First-principles data

At the ωB97X-D3(BJ) level, the saddle point for the gas-phase MoO2F2 + Si2Cl6 → MoO2(SiCl3)F + SiCl3F silylation reaction (singlet path) shows a Si-F distance (forming bond) of 1.75 Å and a Si-F Mayer bond order (forming bond) of 0.77.

According to ωB97X-V, the product complex of the gas-phase ligand exchange RuHF4 + SiH4 → RuH2F3 + SiH3F (quartet) has a Si-F distance (bond that the reaction forms) of 1.66 Å and a Si-F Mayer bond order (bond that the reaction forms) of 0.82.

According to ωB97X-D3(BJ), the reactant complex (RC) for the ligand-exchange reaction MoF5 + SiH3N(CH3)2 → Mo(N(CH3)2)F4 + SiH3F in the gas phase (doublet) has a Si-F distance (bond that the reaction forms) of 2.71 Å and a Si-F Mayer bond order (bond that the reaction forms) of 0.05.

According to ωB97X-D3(BJ), the exit-channel complex of the gas-phase GaHF2 + SiH4 → GaH2F + SiH3F ligand exchange (singlet) has a Si-F distance (bond that the reaction forms) of 1.66 Å and a Si-F Mayer bond order (bond that the reaction forms) of 0.86.

At the ωB97X-D3(BJ) level, the gas-phase reaction between SiF4 and SiCl3 yielding SiF3 and SiCl3F by abstraction shows a Si-F distance (reacting bond in the first reactant) of 1.57 Å, a Si-F Mayer bond order (reacting bond in the first reactant) of 1.20 and a Hirshfeld charge on the Si in the first reactant of 0.69 e.

At the ωB97X-D3(BJ) level, the gas-phase protolysis SiHF2N(CH3)2 + HF → SiF3N(CH3)2 + H2 shows a Si-F distance (new bond in the first product) of 1.58 Å, a Si-F Mayer bond order (new bond in the first product) of 1.15, a Hirshfeld charge on the Si in the first product of 0.60 e, a H-H distance (new bond in the second product) of 0.76 Å and a H-H Mayer bond order (new bond in the second product) of 1.00.